First-principles data

HfTaB4 [R-3m] by r2SCAN => modulus of rigidity (G) 249 GPa, Young's modulus 574 GPa
CaMgAsI [P-3m1, no. 164] by r2SCAN+rVV10 => modulus of rigidity (G) 17 GPa, Young's modulus 41 GPa